## amorphous MgSiO3, reaction Si-O + HBr → Si-Br + H-O of one molecule with one Si-O bond, at one 1.64 Å bond picked for a low transition state, with the attacked Si bonded to 4 O, and the leaving O to 1 Si and 2 Mg at angles of 116° and 134° to the bond
r2SCAN+rVV10 results
remark: this method missed its lab check on reaction energies; a learned potential made the glass; other bonds change too; the search is unsure in glasses with a metal
reaction energy (from the free gas and the empty glass, negative if favourable): 0.85 eV

## bare GaAs(001)-β2(2×4), reaction PH2C(CH3)3(g) → PHC(CH3)3* + H* (dissociative adsorption) at the two atoms of one dimer (bare As and bare As), the dimer is a top one, 2.55 nm² cell
r2SCAN+rVV10 results
remark: not checked against measurements
reaction energy (from the separated reactants to the product): -0.32 eV

## step in which adsorbed CHCHCHCHCCH and adsorbed O react to give adsorbed CHCHCCHCCH and adsorbed OH on Ir(100)
RPBE//rev-vdW-DF2 results
remark: not checked against measurements
reaction energy (each species adsorbed separately): -0.08 eV

## SiH3CH3* → SiH2CH3* + H* step on CsCl-type RuSi(110) with Ru/Si termination and a CO precoverage of 6.2 nm⁻², 0.97 nm² cell
r2SCAN+rVV10//rev-vdW-DF2 results
remark: not checked against measurements; it may split as it lands
reaction energy (each species adsorbed separately): -0.36 eV

## GaN(0001) with 3 Cl per 4 outermost Ga atoms, etch step *GaCl2 + *N + HF(g) + HF(g) → *GaCl2-F + *N-H + HF(g), where F is shared with Ga and Ga (HF splitting its H-F bond over GaCl2 and N, with a second HF as the proton's relay), 1.05 nm² cell
ωB97M-V//r2SCAN+rVV10 results
remark: not checked against measurements; other bonds change too; the polar slab has an unscreened field
reaction energy (from the separated reactants to the separated products, at the best site found): 0.45 eV

## BH3(a) → BH2(a) + H(a) on the Pt(111) facet
optB88-vdW//rev-vdW-DF2 results
remark: not checked against measurements
reaction energy (each species adsorbed separately): -0.13 eV

## the reaction Al(N(CH3)2)Cl* → Al(N(CH3)2)* + Cl* on Al-terminated NiAl(100)
RPBE//rev-vdW-DF2 results
remark: this method puts whole depositions too far uphill
reaction energy (each species adsorbed separately): 0.15 eV

## amorphous Hf2Si2O5N2, reaction Hf-O + NH3 → Hf-NH2 + H-O of one molecule with one Hf-O bond, lowest found in a search over such bonds
r2SCAN+rVV10 results
remark: this method missed its lab check on reaction energies; a learned potential made the glass; the search is unsure in glasses with a metal; the attacked bond doesn't fully break
reaction energy (from the free gas and the empty glass, negative if favourable): -1.62 eV